Simulation summary

With PBE, we obtain for tetragonal LaCo$_{2}$As$_{2}$ (101) in I4/mmm, no. 139 (slab thickness = 11.4 Å) a magnetization M of 0.2 μB per atom.